We ran r²SCAN on tetragonal YPtGa3 [I4mm] and found that its volume is 18.8 Å³/atom.

When hexagonal Sc3IrAl3Si2 [P-62m] is calculated with GGA-PBEsol, the volume is 16.8 Å³/atom.